Computed values

formula & symmetry & functional & ΔH$_{f}$ [eV atom⁻¹] \\
\hline
Cl$_{4}$CsMo & Cmcm, #63 & r²SCAN+U+rVV10 & -1.58 \\